DFT results

Within DFT-r2SCAN, Mg at the Σ3(112)[1-10] symmetric tilt GB in fcc Cu (1.6 solute atoms per nm²) (remark: this method missed its lab check) is found to have a segregation energy from its most stable site in bulk Cu (negative if bound) (most stable site) of -0.33 eV.